Computed values

When Cl substituting for Lu in an off-center position in lutetium monosilicide [Cmcm] is calculated with r2SCAN + defect scattering theory (remark: not checked against measurements; another form may be the real one), the average residual resistivity per at.% over crystal directions, dilute limit is 72.3 μΩ cm per at.%, the a-axis residual resistivity per atomic percent in the dilute limit is 121 μΩ cm per at.%, the residual resistivity increase per at.% of defects along [010], dilute limit is 78.7 μΩ cm per at.% and the c-axis residual resistivity per atomic percent in the dilute limit is 17.5 μΩ cm per at.%. When interstitial C next to a vacancy of Zr in Al3Zr [Pm-3m] is calculated with RPBE + defect scattering theory (remark: not checked against measurements), the specific residual resistivity (dilute limit) is 18.3 μΩ cm per at.%. We ran RPBE + defect scattering theory on a C–vacancy defect pair (Cᵢ–V_Ni) in Al₃Ni [Pnma] (remark: not checked against measurements; a host atom left its site as it relaxed; another form has nearly the same energy) and found that its average residual resistivity per at.% over crystal directions, dilute limit is 44.4 μΩ cm per at.%. When an O–vacancy defect pair (Oᵢ–V_Mo) in Al₈Mo₃ [C2/m] (vacancy on the 2a Mo site, cell with β = 101°) is calculated with r2SCAN + defect scattering theory (remark: not checked against measurements; only the initial slope, as a whole at.% may add far less), the average residual resistivity per at.% over crystal directions, dilute limit is 321 μΩ cm per at.%, the a-axis residual resistivity per atomic percent in the dilute limit is 249 μΩ cm per at.%, the residual resistivity increase per at.% of defects along [010], dilute limit is 503 μΩ cm per at.% and the c-axis residual resistivity per atomic percent in the dilute limit is 226 μΩ cm per at.%. When N at a vacancy of Cu near Cu on Al's site in Cu₂Al₃ [P3̄m1] (replacing one 2d Al atom) is calculated with LAK + defect scattering theory (remark: not checked against measurements), the average residual resistivity per at.% over crystal directions, dilute limit is 39.0 μΩ cm per at.%. When an O–vacancy defect pair (Oᵢ–V_Y) in Al₂Y [Fd3̄m] is calculated with RPBE + defect scattering theory (remark: not checked against measurements), the specific residual resistivity (dilute limit) is 52.6 μΩ cm per at.%.